Simulation summary

[r2SCAN] β-BaB2O4, under uniaxial strain of -2% in the [0001] direction (remark: without LO-TO splitting): highest optical phonon frequency at Γ = 1551 1/cm
[PBEsol] copper magnesium iodide (Cu2MgI4) [Cmmm] (remark: without LO-TO splitting): highest optical phonon frequency at Γ = 248 1/cm
[EAM (force field)] TaCu2 [I4/mmm] (remark: without LO-TO splitting): highest optical phonon frequency at Γ = 232 1/cm
[PET-MAD-S 1.6 (machine-learned potential)] HfPo [Fm-3m] (remark: without LO-TO splitting): highest optical phonon frequency at Γ = 125 1/cm
[PET-MAD-S 1.6 (machine-learned potential)] Hg7Cu intermetallic [Cmmm] (remark: without LO-TO splitting): highest optical phonon frequency at Γ = 131 1/cm
[r2SCAN] Y3Tl [Pm-3m] (remark: without LO-TO splitting): highest optical phonon frequency at Γ = 170 1/cm
[SevenNet-l3i5 (machine-learned potential)] FeAuAs4 [P2/m] (remark: doubtful: it relaxed to a cell whose proportions differ from the given one's by over 8%; without LO-TO splitting): highest optical phonon frequency at Γ = 323 1/cm
[PET-OMat-S (machine-learned potential)] Ni9ZnGa2 intermetallic [P4/mmm] (remark: without LO-TO splitting): highest optical phonon frequency at Γ = 275 1/cm
[r2SCAN+D3(BJ)] C7H13Cl2N [P212121], at 1 GPa (remark: without LO-TO splitting): highest optical phonon frequency at Γ = 3148 1/cm
[MACE-MPA-0 (machine-learned potential)] Co2In2Cu intermetallic [R3m] (remark: without LO-TO splitting): highest optical phonon frequency at Γ = 207 1/cm
[MACE-MPA-0 (machine-learned potential)] Ru3Rh2Co2 intermetallic [R-3m] (remark: without LO-TO splitting): highest optical phonon frequency at Γ = 229 1/cm
[PET-MAD-S 1.6+D3(BJ) (machine-learned potential)] ScSeCl7 [P1] (remark: without LO-TO splitting): highest optical phonon frequency at Γ = 430 1/cm
[PET-MAD-S 1.6 (machine-learned potential)] MgK2Br2Cl2 [I4/mmm] (remark: without LO-TO splitting): highest optical phonon frequency at Γ = 291 1/cm
[PET-OMat-S (machine-learned potential)] WFe2Zn intermetallic [P4/mmm] (remark: doubtful: it relaxed to a cell whose proportions differ from the given one's by over 8%; without LO-TO splitting): highest optical phonon frequency at Γ = 258 1/cm
[MACE-MPA-0 (machine-learned potential)] Mo3Ir4Co [Cmm2] (remark: without LO-TO splitting): highest optical phonon frequency at Γ = 171 1/cm
[MACE-MPA-0 (machine-learned potential)] NbIr2Al6 [Fmmm] (remark: without LO-TO splitting): highest optical phonon frequency at Γ = 380 1/cm
[PET-OMat-S+D3(BJ) (machine-learned potential)] magnesium cadmium bromide (Mg2CdBr6) [C2/m] (remark: without LO-TO splitting): highest optical phonon frequency at Γ = 282 1/cm
[SevenNet-0 (machine-learned potential)] RuCoNi [P3m1] (remark: without LO-TO splitting): highest optical phonon frequency at Γ = 276 1/cm
[r2SCAN+D3(BJ)] C2H6Cl2SO [P21], at 6 GPa (remark: without LO-TO splitting): highest optical phonon frequency at Γ = 3242 1/cm
[MACE-MPA-0 (machine-learned potential)] cadmium tin oxide (Cd2SnO4) [Fddd] (remark: without LO-TO splitting): highest optical phonon frequency at Γ = 638 1/cm
[PET-OMat-S (machine-learned potential)] V3MnIr4 intermetallic [Cmmm] (remark: without LO-TO splitting): highest optical phonon frequency at Γ = 249 1/cm
[PET-MAD-S 1.6 (machine-learned potential)] La2Zn2Cu intermetallic [C2/m] (remark: doubtful: it relaxed to a cell whose proportions differ from the given one's by over 8%; without LO-TO splitting): highest optical phonon frequency at Γ = 177 1/cm
[PET-OMAD-S+D3(BJ) (machine-learned potential)] C6H21AlN3P [Cc] (remark: without LO-TO splitting): highest optical phonon frequency at Γ = 3038 1/cm
[PET-OMat-S (machine-learned potential)] Ni2Pd8Ga intermetallic [C2/m] (remark: without LO-TO splitting): highest optical phonon frequency at Γ = 210 1/cm
[SevenNet-l3i5 (machine-learned potential)] IrCu4 intermetallic [Immm] (remark: without LO-TO splitting): highest optical phonon frequency at Γ = 229 1/cm
[PBEsol] magnesium cadmium zinc telluride (Mg3Cd2ZnTe6) [P3m1] (remark: without LO-TO splitting): highest optical phonon frequency at Γ = 277 1/cm
[MACE-MPA-0 (machine-learned potential)] rock-salt YAs (remark: without LO-TO splitting): highest optical phonon frequency at Γ = 165 1/cm
[rev-vdW-DF2] V3In [P4/mmm] (remark: without LO-TO splitting): highest optical phonon frequency at Γ = 293 1/cm
[PET-OMat-S (machine-learned potential)] Ni2CuIO6 [R3] (remark: without LO-TO splitting): highest optical phonon frequency at Γ = 511 1/cm
[EAM (force field)] Co2TiCu2 intermetallic [R-3m] (remark: without LO-TO splitting): highest optical phonon frequency at Γ = 310 1/cm
[SevenNet-0 (machine-learned potential)] La2MgSiS6 [R-3] (remark: without LO-TO splitting): highest optical phonon frequency at Γ = 379 1/cm
[MACE-MPA-0 (machine-learned potential)] LaFeIrGa2 intermetallic [I-4m2] (remark: doubtful: it relaxed to a cell whose proportions differ from the given one's by over 8%; without LO-TO splitting): highest optical phonon frequency at Γ = 213 1/cm